DFT results

Q: What does r²SCAN+D3(BJ) give for C10H4As2S2 in P21/c, monoclinic?
A: The average nearest-neighbor distance at the 2-coordinate As site is 1.910 angstrom.

Task: estimate the r²SCAN+D3(BJ) result for C5H3Cl2HgI2As in C2/c, monoclinic.
Answer: average nearest-neighbor distance at the 2-coordinate As site 1.842 angstrom

Task: estimate the r2SCAN result for As1 In1 S2 in C2/m, monoclinic.
Answer: average nearest-neighbor distance at the 2-coordinate As site 2.418 angstrom